Within DFT (PBEsol), a sheet of Ta3TiSe8 is found to have a work function of 4.89 eV.

A sheet of FeTe was studied in WC, where its work function equals 4.42 eV.

Within revPBE, a sheet of NbWS2Se2 (-0.8% biaxial strain in its plane) (remark: doubtful) is found to have a work function of 5.30 eV.

A sheet of MoReS4 was studied in PW91, where its work function equals 4.54 eV.

Within DFT (PBE), a sheet of HfWS2Se2 (remark: doubtful) is found to have a work function of 5.52 eV.

Within DFT (r2SCAN), a sheet of TbLaTe6 (+0.8% biaxial strain in its plane) (remark: doubtful) is found to have a work function of 5.11 eV.

Within DFT (PBE), a sheet of NbW3S8 (uniaxial ε = -1.2% along the shortest lattice translation) is found to have a work function of 5.72 eV.

Within DFT (PBEsol), a sheet of VSnS4 is found to have a work function of 5.92 eV.

A sheet of Zn2In2S5 (biaxially strained in plane by +1%) was studied in DFT (LDA) (remark: doubtful), where its work function equals 4.12 eV.

Within DFT (PBEsol), a sheet of NbSeTe (biaxially strained in plane by -1%) is found to have a work function of 5.06 eV.

Within DFT (PBE), a sheet of YZrCl2 (+3.6% biaxial strain in its plane) (remark: doubtful) is found to have a work function of 4.79 eV.

Within DFT (PBEsol), a sheet of TaMo3SeTe7 (remark: doubtful) is found to have a work function of 4.54 eV.